DFT results

Ti3Te4 in C2/m (at 4.5 GPa) was studied in DFT-PBEsol, where its atomic volume equals 22 Å³/atom.
GdCoGe3 in I4mm was studied in DFT-PBEsol, where its atomic volume equals 17 Å³/atom.